Formula, Symmetry, Case, Functional, Remark, Result
dissociation of adsorbed RuF4 into adsorbed RuF3 and F on the Al/Ru-terminated RuAl(110) surface, -, -, rev-vdW-DF2, -, "stretched Ru-F bond length in the TS geometry (bond breaking) 2.43 Å; absolute value of the transition-state imaginary frequency, frozen slab 83 1/cm; Q_ads^TS (Bader, net) -2.19 e; zero-point energy correction to the forward activation energy -0.01 eV"
gas-phase dissociative electron attachment e⁻ + GaMe2(iPr-amd) → GaMe(iPr-amd)⁻ + CH3, -, "iPr-amd: N,N'-diisopropylacetamidinato", PBE0-D3(BJ)//ωB97X-D3(BJ), not checked against measurements, thermochemical threshold at 0 K 2.47 eV
SiH3CH3* → CH3* + SiH3* on tetragonal MoSi2(112) (Si-terminated) with 1.8 C6H6/nm² preadsorbed, -, periodic surface cell of 1.65 square nanometres, RPBE//rev-vdW-DF2, "the reactant is unbound in this method, so this means little", forward activation barrier from the adsorbed reactant 1.95 eV
monoclinic HfO2, P21/c, "Ta on Hf's site next to Y on Hf's site, charge -1, spin 1/2, about C1 symmetry, nucleus: O with 1 Ta at 2.03 Å and 2 Hf at 2.07 to 2.12 Å, 2.03 Å from the atom with the most spin", r²SCAN on HSE06 geometries, -, oxygen-17 quadrupole coupling constant (QCC) -1.51 MHz; atomic spin population (Voronoi partitioning) 0.034 electrons
Al diffusion along the Σ17 (530)[001] symmetric tilt grain boundary in bcc Mo, -, -, DFT (PBEsol), the same calculation in r2SCAN missed its lab check; may depend on the cell's width, migration activation energy E_m of interstitial(cy) Al parallel to [3-50] 1.76 eV
ordered Hf0.5Zr0.5O2, "Pc, monoclinic", "O–Si defect pair (O_i–Si_Hf), polar orthorhombic phase, Hf and Zr in alternate (001) planes, charge +1, spin 1/2, about C1 symmetry, nucleus: O with 1 O at 1.31 Å, 1 Hf at 2.28 Å and 1 Zr at 2.31 Å, 1.31 Å from the atom with the most spin", HSE06 hybrid DFT, this charge is never the stable one, site-projected net spin of p character (PAW sphere) 0.258 electrons
SiHCl3* → SiCl3* + H* step on Si-terminated NiSi2(111) at a CH2CHCH2 precoverage of 5.2 nm⁻², -, periodic surface cell of 1.15 square nanometres, rev-vdW-DF2, this method missed its lab check on clean surfaces' barriers; the layer has a lower arrangement that the search missed; the surface itself rearranges; the search may have missed a lower arrangement of the layer; no saddle was found on the path, E_max of the proposed path vs. gas-phase reactant 0.51 eV
alpha-tellurium dioxide, "P4_12_12, tetragonal", interstitial Ag (Ag_i), r²SCAN with HSE06 band edges, a lower state may be missing; such peaks were too low in GaN, luminescence band maximum for radiative capture of an electron by the defect with charge +2 2.28 eV